| Compound | Space group | Method | Formation energy from the elements [eV atom⁻¹] | lab value |
|---|---|---|---|---|
| HfNb₃C₄ | Pm3̄m | DFT-LDA | -0.75 | - |
| chalcopyrite ZnGeP2 | I-42d | GGA-PBEsol | -0.21 | formation enthalpy -0.251 eV/atom |
| Cr3Si-type Nb₃Os | - | SevenNet-0 (machine-learned potential) | -0.26 | - |
| TiTaCu₂ | P6̄m2 | GGA-PBEsol | 0.19 | - |
| Ta₂CuAl | P4/mmm | r²SCAN | -0.09 | - |
| WSiC₂ | P3m1 | PET-OMAD-S (machine-learned potential) | 0.32 | - |
| NaGe₃ | Pm3̄m | GGA-PBEsol | 0.10 | - |
| AgMo | Cmme | r²SCAN | 0.27 | - |